{"formula": "β-trisilicon tetranitride", "case": "interstitial zinc atom, charge state q = 0", "xc": "r2SCAN", "remark": "rough, as an atom is too loosely held to be harmonic", "radial force constant k_r between Zn and each of its 3 nearest N neighbours [eV/Å²]": 1.0, "radial force constant k_r between Zn and each of its 3 nearest Si neighbours [eV/Å²]": 2.2}